Computed values

Formula; Space group; Functional; Result
HfTa2W2B4C3; P-6m2; PBEsol; magnetic moment per atom 0.0 μ_B/atom
Sc8MnRh7; Pm-3m; r²SCAN; bulk modulus K 138 GPa